orthorhombic barium lead oxide / r²SCAN / density-of-states mass of conduction electrons 0.54 m0 / conduction-band effective DOS at 300 K 9.9e+18 per cm³ / energy separation between the two lowest conduction bands 4.99 eV / hole effective mass 0.88 m0 / density-of-states mass md* for holes 2.8 m0 / effective density of states for holes at T = 300 K 1.2e+20 per cm³
ZrO2 in P42/nmc / r²SCAN / density-of-states mass of conduction electrons 1.0 m0 / conduction-band effective DOS at 300 K 2.5e+19 per cm³ / energy separation between the two lowest conduction bands 0.45 eV / hole effective mass 1.8 m0 / density-of-states mass md* for holes 8.0 m0 / effective density of states for holes at T = 300 K 5.7e+20 per cm³
monoclinic Cs2Pt(CN)4Br2 in No. 15 / r²SCAN / density-of-states mass of conduction electrons 3.5 m0 / conduction-band effective DOS at 300 K 1.7e+20 per cm³ / energy separation between the two lowest conduction bands 0.00 eV / hole effective mass 5.7 m0 / density-of-states mass md* for holes 7.6 m0 / effective density of states for holes at T = 300 K 5.2e+20 per cm³
trigonal Cs2LiAgF6 in No. 164 / r²SCAN / density-of-states mass of conduction electrons 23 m0 / conduction-band effective DOS at 300 K 2.8e+21 per cm³ / energy separation to the next conduction band of the same spin 0.00 eV / separation between the spin-up and spin-down conduction band minima 4.93 eV / hole effective mass 40 m0 / density-of-states mass md* for holes 21 m0
orthorhombic Eu(SeO3)Cl in No. 62 / r²SCAN / density-of-states mass of conduction electrons 23 m0 / conduction-band effective DOS at 300 K 2.7e+21 per cm³ / energy separation to the next conduction band of the same spin 0.00 eV / hole effective mass 9.9 m0 / density-of-states mass md* for holes 12 m0 / effective density of states for holes at T = 300 K 9.9e+20 per cm³
triclinic SrMgCo(PO4)2 in No. 2 / r2SCAN+U / density-of-states mass of conduction electrons 27 m0 / conduction-band effective DOS at 300 K 3.5e+21 per cm³ / energy separation to the next conduction band of the same spin 0.03 eV / density-of-states mass md* for holes 22 m0 / effective density of states for holes at T = 300 K 2.6e+21 per cm³ / VB1–VB2 splitting in the spin channel of the VBM 0.00 eV
orthorhombic cyclooctasulfur oxide (S8O) in No. 29 / r2SCAN+rVV10 / density-of-states mass of conduction electrons 2.1 m0 / conduction-band effective DOS at 300 K 7.7e+19 per cm³ / energy separation between the two lowest conduction bands 0.12 eV / hole effective mass 4.1 m0 / density-of-states mass md* for holes 5.5 m0 / effective density of states for holes at T = 300 K 3.3e+20 per cm³
GaVO3 in P21/m / r2SCAN+U / density-of-states mass of conduction electrons 4.6 m0 / conduction-band effective DOS at 300 K 2.5e+20 per cm³ / energy separation to the next conduction band of the same spin 0.09 eV / hole effective mass 7.1 m0 / density-of-states mass md* for holes 11 m0 / effective density of states for holes at T = 300 K 9.7e+20 per cm³